r2SCAN-D4//ωB97X-D3(BJ) run on gas-phase dissociative ionization e⁻ + PH2Et → PH2⁺ + C2H5 + 2 e⁻ (remark: not checked against measurements) finished: thermodynamic threshold (T = 0 K) = 12.80 eV
r2SCAN+rVV10 run on P42/nmc-phase Hf0.5Zr0.5O2 with 3.12% Ge cation substitution and uncompensated vacancies on 1.56% of the O sites, relaxed lattice parameters and positions (zero stress), one Zr16Hf15GeO63 SQS, no configurational averaging (remark: not checked against measurements; the tetragonal cell is distorted, and is tetragonal only on average) finished: minimum pseudocubic lattice parameter = 5.072 Å, intermediate pseudocubic lattice parameter = 5.076 Å, largest pseudocubic lattice parameter = 5.191 Å
r2SCAN on r2SCAN+rVV10 geometries run on vacuum-separated Hf0.5Zr0.5O2 (111) slab containing 4 cation planes and constructed from the non-centrosymmetric orthorhombic structure (space group Pca2_1), c-axis polarization, alternating hafnium and zirconium planes, uncovered surfaces (remark: not checked against measurements; includes the effect of the field from its faces' net charge) finished: surface excess energy per unit area relative to the parent crystal, averaged over both sides = 1.384 J m⁻², total energy relative to the bulk m-phase (P21/c) = 544.8 meV per cation
scalar-relativistic CCSD(T) run on free pair of neutral silicon and rhenium atoms, energies in the center-of-mass system, collision at zero impact parameter, lowest state found (remark: not checked against measurements) finished: internuclear separation at closest approach for E = 300 eV = 0.800 Å
transition-state theory on PBE0-D3(BJ) run on the gas-phase reaction Ti(NMe2)4 + HF → TiF(NMe2)3 + HNMe2 (remark: not checked against measurements; the reactants first form a complex; the barrier from the reactants' complex may be much higher; at the collision or kT/h limit) finished: decadic logarithm of the rate per molecule (s⁻¹) at T = 200 °C with 100 Pa of the co-reactant = 6.9
r2SCAN run on wurtzite ZnO alloyed with Be at 25% of the cation sites, single-domain (0001) epitaxial film, -2% biaxial strain, alloy modeled by one Zn36Be12O48 SQS (remark: not checked against measurements; linear only in small strains) finished: piezoelectric modulus e33 = 0.60 C/m2, piezoelectric modulus e31 = -0.85 C/m2, piezoelectric modulus e15 = -0.53 C/m2, effective e31 of a clamped film = -1.10 C/m2
optB88-vdW//rev-vdW-DF2 run on SiClI2(ads) → SiClI(ads) + I(ads) on Si-terminated CoSi2(111) (remark: the same calculation in rev-vdW-DF2 missed its lab check) finished: ETS − EIS, with the adsorbed reactant as initial state = 0.05 eV
RPBE//rev-vdW-DF2 run on the reaction Ru(CO)* → Ru* + CO* on Al-terminated RuAl(100) (remark: this method puts whole depositions too far uphill) finished: reaction energy with each species adsorbed separately = 1.37 eV
HSE06 run on alpha-quartz SiO2 [P3221], Hg atom occupying a Si lattice site (Hg_{Si}), total spin moment of 1 μB in the -1 charge state and 0 μB in the -2 charge state, with a metastable structure in the -2 charge state finished: ΔQ (-1/-2) = 2.61 amu^½ Å, largest single-atom relaxation between charge states -1 and -2 = 0.25 Å
HSE06 run on near-interface oxygen vacancy in a-HfO2/a-InGa3Zn2O8, a-HfO2 side, 1.0 Å from interface 1, site with 3 Hf nearest neighbors (remark: one site in one model; one charge is only metastable; includes a wider rearrangement of the stack; a lower structure may be missing; this method missed its lab check) finished: +2/+1 CTL referenced to the VBM of amorphous InGa3Zn2O8 = 5.20 eV, (+2/+1) charge transition level below the CBM of amorphous InGa3Zn2O8 = -2.34 eV, +2/+1 CTL referenced to the VBM of amorphous HfO2 = 4.64 eV, (+2/+1) charge transition level below the CBM of amorphous HfO2 = 0.91 eV, +2/0 CTL referenced to the VBM of amorphous InGa3Zn2O8 = 4.57 eV, (+2/0) charge transition level below the CBM of amorphous InGa3Zn2O8 = -1.71 eV
r2SCAN+rVV10 run on MoF6 adsorbed on amorphous Si3N4 with 4.3 NH2 and 4.3 NH per nm², coverage 0.86 per nm², intact (remark: the gap nearly closes, so it's sensitive to the cell and method; one small patch, and a learned potential made the glass; the surface is metastable, as it has a lower form; at best metastable, as a reacted form is lower in r2SCAN+rVV10) finished: adsorbate net charge from Bader analysis = -0.38 e, adsorbate-induced shift of the vacuum level = 1.04 eV
DD-PBE0 on HSE06 geometries run on diamond cubic Si, Cd interstitial (Cd_{i}), q = +1, S = 1/2, approximately Td symmetry (remark: this charge is never the stable one; probably depends on the cell's size) finished: total cadmium spin population = 0.13 electrons, total silicon spin population = 0.87 electrons
HSE06-D3(BJ)//r2SCAN+rVV10 run on MgO(100) (clean surface), etch step *OH + *OH → *O + H2O(g) (H2O forming from OH and a neighbouring OH; once the site has reacted with 2 HF), 1.41 nm² surface cell (remark: the saddle covers only a later part of the step) finished: theoretical electronic gap of the thin slab model at the TS geometry, counting surface states = 4.90 eV
rev-vdW-DF2 run on Ni(tmeda)Cl adsorbed on Si-terminated NiSi2(111), tmeda: tetramethylethylenediamine finished: q_ads (Bader) = -0.48 e, Δφ on adsorption at 1.54 nm² per adsorbate = -1.38 eV, highest-frequency harmonic mode of the adsorbate = 3055 cm^-1
r2SCAN+rVV10 run on substitutional Be_Hf defect at the (010) 180° domain wall of Pca2_1 Hf0.5Zr0.5O2, tetragonal mode flipped at the wall with zero polar-layer shift (local Pbca stacking), (001)-layered cations, defect charge -2, located at (0, 0, 0) of the nonpolar prototype cell, areal defect density 1/(53 Å²) finished: minimum Be bond length at the lowest-energy domain-wall site = 1.56 Å, AIM charge of Be (Bader partitioning) at its optimal site at the domain wall = 1.76 e, minimum Be bond length in the lower-energy domain = 1.55 Å, QB(Be), lower-energy domain = 1.76 e
PBEsol run on Mo [Im-3m], P on Mo's site at the 1/2⟨111⟩ screw dislocation, Burgers vector 1/2⟨111⟩, line along ⟨111⟩, one defect per 8.1 Å of line finished: P nearest-neighbour distance in bulk = 2.69 Å, net charge on the phosphorus atom from Löwdin population analysis, in the bulk = -0.19 e
HSE06 ΔSCF run on amorphous HfO2 on amorphous In2O3, O atom (bonded to 1 H at 0.97 Å and 2 In at 2.17 to 2.18 Å; bonded to the added H; 5.6 Å into the amorphous In2O3 from the interface) at an O vacancy with added 2 H (charge +4; 2.1 Å into the amorphous In2O3 from the interface) in a stack (remark: atoms' shifts narrowly missed their lab check; one small model of the interface; the passivant doesn't stay bonded at the defect) finished: change in the same atom's O 1s binding energy on introducing the defect = 3.06 eV
RPBE-D3//r2SCAN+rVV10 run on Ta(NMe2)5 adsorbed on fluorinated α-Al2O3(0001), with 15.3 bridging F per nm², molecular adsorption, coverage 0.73 nm⁻² (remark: not checked against measurements) finished: electronic adsorption energy ΔE_ads, exothermic negative = -0.66 eV
rev-vdW-DF2 with HSE06 band edges run on zinc-blende InAs [F-43m], Ar interstitial (Ar_{i}), using elemental reference phases for the atomic chemical potentials (remark: a lower state may be missing; not checked against measurements) finished: formation energy ΔEf with the Fermi level at the center of the bandgap = 2.98 eV, favored charge state for the Fermi level at the gap center = 0.00 e
ωB97M-V//ωB97X-D3(BJ) run on gaseous SiF(OH)3, name: fluorotrihydroxysilane finished: oxygen 2p content of the orbital vacated by vertical electron removal = 95 %, root-mean-square radius of the orbital emptied on vertical ionisation = 1.7 Å
rev-vdW-DF2 on r2SCAN+rVV10 geometries run on hydrogenated amorphous silicon nitride (SiN:H) with 20% H (modelled as Si44N62H26), reaction Si-H + HF → Si-F + H2 of one molecule with one Si-H bond, at one 1.47 Å bond picked as typical, with the attacked Si bonded to H at 1.47, N at 1.72, N at 1.75 and N at 1.85 Å, and the leaving H to 1 Si (remark: the same calculation in r2SCAN+rVV10 missed its lab check on reaction energies; the glass is a bond-switching model) finished: reaction energy E_rxn (w.r.t. the isolated molecule and bare glass, by-product outgassed, negative if downhill) = -1.26 eV
r2SCAN+rVV10 run on vacuum-separated HfO2 (101) slab containing 12 cation planes and constructed from the non-centrosymmetric orthorhombic structure (space group Pca2_1), polar axis along c, 3 H2O adsorbed on each surface and 1 H⁺ transferred from the positive to the negative surface per 36 Å² cell (remark: not checked against measurements) finished: mean Bader charge of H2O bound to no cations (at the polarization's negative face) = -0.02 e, mean M–(μ_1-H2O) distance on the P− side = 2.23 Å, average Bader charge qB of H2O attached to 1 cation on the negatively polarised face = 0.01 e
r2SCAN run on bixbyite In2O3 [Ia-3], Al atom occupying an In lattice site (Al_{In}), lowest-energy structure taken separately for each charge (remark: not checked against measurements) finished: defect relaxation volume for q = 0 = -11.9 Å3, formation energy sensitivity to equibiaxial tensile strain in the (001) plane for the defect with charge 0, ∂E_form/∂ε = 126 meV/%, strain derivative of the defect formation energy for uniaxial stress along [110] (tensile strain positive), charge state 0, minimum over defect orientations = 34 meV/%, strain sensitivity of the defect formation energy under [110] uniaxial tensile stress, signed maximum over orientations (q = 0) = 51 meV/%
r2SCAN+rVV10 run on supported Ru_3 cluster on 1L SnS2 (1T polytype), lowest-energy non-flat-lying structure finished: minimum Ru–Ru distance within the cluster = 2.34 Å, shortest interatomic distance to S in the surface = 2.17 Å, qB(cluster) = 0.85 e, μ_spin(cluster), Hirshfeld = 2.1 μ_B, adhesion energy relative to the free cluster frozen in its supported geometry (positive = bound) = 6.78 eV
CCSD(T)//PBE0-D3(BJ) run on gas-phase reaction TaF5(NH2Me) → TaF5 + MeNH2 (remark: not checked against measurements) finished: BDE at 298 K = 147.1 kJ/mol
optB88-vdW//r2SCAN+rVV10 run on amorphous Ta2O5 with 4.7 OH per nm², reaction Ru(tmm)(CO)3 → Ru(tmm)(CO)2* + CO (Ru(tmm)(CO)3 = tricarbonyl(trimethylenemethane)ruthenium) at a full inhibitor layer of trimethoxy(propyl)silane (bound by Si(nPr)(OMe)3 + H* → SiC5H13O2* + CH4O; 1.6 per nm²), less one molecule per cell,, 1.27 nm² cell (remark: not checked against measurements; one patch of a glass that a learned potential made; the slab has a lower form) finished: ΔEr for forming the adsorbed products from the non-interacting reactants = 0.39 eV, ΔE_rxn (separated reactants → separated products) = 0.66 eV
optB88-vdW//r2SCAN+rVV10 run on bare Ru(0001), reaction MoF6 → MoF5* + F*, 1.01 nm² cell (remark: not checked against measurements) finished: energy change from isolated reactants to adsorbed products, surface annealed = -2.15 eV
harmonic transition-state theory on RPBE//rev-vdW-DF2 run on the reaction Al(CH3)2(Cp)* → Al(CH3)2* + (Cp)* on Al-terminated θ-CuAl2(001) (remark: DFT didn't follow the whole path) finished: log10 of the backward rate constant in site⁻¹ s⁻¹ at 300 °C and unit coverages = 6.1, log10 of the reaction probability per gas-surface collision at 300 °C = -10.8
HSE06 on r2SCAN geometries run on amorphous InGaZnO4, In atom (neighbours O at 2.07, 2.23, 2.23, 2.23 and 2.25 Å; H at 1.87 Å; nearest metal Ga at 3.02 Å; 1.87 Å from the defect) at interstitial H (charge -1; as H on metal; nearest metals Ga at 1.9 Å, In at 1.9 Å, Ga at 3.2 Å, Ga at 3.2 Å and Ga at 3.4 Å) (remark: such values missed their lab check, which had only other elements; a learned potential made the glass; usually not the lowest form at this charge; includes a lasting rearrangement of the glass) finished: indium-115 quadrupolar coupling C_Q = 181 MHz, EFG tensor asymmetry = 0.23
r2SCAN on r2SCAN+rVV10 geometries run on bare AlN(10-10), F atom (bonded to S; one of 5 alike) of intact adsorbed SF6, coverage 1.08 per nm² (remark: at best metastable, as a reacted form is lower) finished: range of initial-state F 1s core-level shifts among like atoms (max − min) = 0.12 eV
PBEsol on rescaled r2SCAN geometries run on Ta [Im-3m], one oxygen atom captured by a single vacancy, oxygen with 5 Ta in its first coordination shell (remark: not checked against measurements) finished: binding energy of interstitial oxygen to the vacancy excluding ZPE (positive for attraction) = 1.03 eV, vacancy trap binding energy for the oxygen interstitial (attraction positive, r2SCAN ZPVE included) = 1.03 eV
r2SCAN + T-matrix and Boltzmann transport run on monoclinic Ga2O3, La atom occupying a Ga lattice site (La_{Ga}), oct. Ga site, uncharged, direction-averaged (remark: this method missed its lab check) finished: defect concentration at which κ_latt(300 K) is 10% below its defect-free value = 1.6e+19 cm⁻³, defect concentration at which κ_latt(300 K) is 50% below its defect-free value = 2.7e+20 cm⁻³